bulk AlSb (F-43m) in which Be substitutes for 6.25% of the Al (N_Be = 1.1×10²¹ cm⁻³), periodic impurity array (q = 0), undoped r2SCAN+rVV10 latt. params., w/o SOC by LAK on r2SCAN geometries (remark: not checked against measurements) -> dopant scattering potential for holes (rms matrix element times cell volume, between states 0.72 Å⁻¹ apart and 0.22 eV from the band edge) 39 eV Å³